DFT results

zirconium trialuminide [I4/mmm], aluminum vacancy defect, site of multiplicity 4 and symmetry -4m2, D023 structure by r2SCAN + dilute-defect thermodynamics with r2SCAN vibrations (remark: this method missed its lab check on diffusion in compounds) → log10 of the equilibrium concentration per lattice site at 400 °C (stoichiometric crystal) -16.1, log10 of the equilibrium concentration per lattice site at 400 °C (0.2 at.% excess Al) -19.0, log10 of the equilibrium concentration per lattice site at 400 °C (0.2 at.% excess Zr) -13.7
non-crystalline In-Zn oxide of metal composition In:Zn = 5:1, O atom (bonded to 3 In; to 4 In without the defect; 3.07 Å from the defect) at an O vacancy (charge +2; the missing O was bonded to 3 In; nearest metals In at 2.0 Å, In at 2.3 Å, In at 2.7 Å, In at 3.2 Å and In at 3.3 Å) by LAK on r2SCAN geometries (remark: such values missed their lab check; a learned potential made the glass; the sign means little, as η is near 1) → quadrupole coupling C_Q of ¹⁷O 1.97 MHz
wolfram [Im-3m], foreign Cu atom on the (110) crystal face, unreconstructed, with the step along [1-11], on the vicinal (5 4 -1) surface with terraces 11.6 Å wide, one Cu per 8.2 Å of step, with Cu in place of a top-layer W atom at the step's foot by GGA-PBEsol → height above the unrelaxed step edge -2.11 Å, offset from the unrelaxed step edge towards the lower terrace 1.44 Å, shortest Cu-W distance 2.67 Å
supported Au_6 cluster on a single layer of WSe2, unreacted with the surface by HSE06+D3(BJ)//r2SCAN+rVV10 (remark: the same calculation in r2SCAN+rVV10 missed its lab check; the flat form isn't level) → energy of the heaped or upright form less the flat-lying form 0.33 eV
reaction of adsorbed CuCl with adsorbed Si to give adsorbed Cu and adsorbed SiCl on the (111) surface of copper by harmonic transition-state theory on RPBE//rev-vdW-DF2 (remark: the saddle is only one stage's, and another may be higher; DFT didn't follow the whole path) → log10 of the backward rate constant in s⁻¹ (300 °C, per site at unit coverages) 8.8
gas-phase formation of the bare Rh⁺ ion via e⁻ + Rh(NO) → Rh⁺ + NO + 2e⁻ by B2GP-PLYP-D3(BJ)//ωB97X-D3(BJ) (remark: not checked against measurements; an atom's spin-orbit lowering may be too small) → thermochemical threshold energy at 0 K 10.69 eV
wurtzite AlN with 16.7% Ca and 16.7% Zr on the cation sublattice, (0001) film at +3% biaxial strain, one quasi-random Al32Ca8Zr8N48 cell, single domain by r²SCAN (remark: not checked against measurements) → elastic constant C11 239 GPa, elastic constant C12 107 GPa, elastic constant C13 103 GPa, elastic constant C33 173 GPa, elastic constant C44 96 GPa
gas-phase reaction Zn(CH3)2 + N2H4 → Zn(NH2NH)(CH3) + CH4 by ωB97X-D3(BJ) → Zn-C distance (reacting bond in the first reactant) 1.94 Å, Zn-C Mayer bond order (reacting bond in the first reactant) 1.01, Hirshfeld charge on the Zn in the first reactant 0.48 e, H-N distance (reacting bond in the second reactant) 1.02 Å, H-N Mayer bond order (reacting bond in the second reactant) 0.99